{"compound": "TlPS2Se2", "space_group": "C2, no. 5", "method": "DFT (r2SCAN)", "atomic volume [Å^3/atom]": 27.7}
{"compound": "Sn4S2TeSe", "space_group": "Pm, no. 6", "method": "PET-MAD-S 1.6 (machine-learned potential)", "remark": "doubtful: it includes the strain energy of another functional's geometry", "E_f [eV per atom]": -0.41}